Simulation summary

Crystal & Theory & Remark & Result \\
\hline
the reaction RuCl4* + Si* → RuCl3* + SiCl* on Ru(0001) & rev-vdW-DF2 & close to its periodic image, so may depend on the cell's size & breaking Ru-Cl bond distance at the TS 3.01 Å; Cl-Si bond length in the transition state (forming bond) 2.56 Å; ν‡ (magnitude of the imaginary frequency, fixed slab) 115 cm^-1; q$_{ads}$(TS), net Bader charge -0.73 e; E$_{ZPE}$(TS) − E$_{ZPE}$(IS) -0.03 eV \\
the reaction Al(N(CH3)2)2* + RuCl4* → Al(N(CH3)2)2Cl* + RuCl3* on Al-terminated RuAl(100) & rev-vdW-DF2 & close to its periodic image, so may depend on the cell's size & breaking Ru-Cl bond distance at the TS 2.72 Å; Al-Cl bond length in the transition state (forming bond) 2.89 Å; ν‡ (magnitude of the imaginary frequency, fixed slab) 91 cm^-1; q$_{ads}$(TS), net Bader charge -2.69 e; E$_{ZPE}$(TS) − E$_{ZPE}$(IS) 0.00 eV \\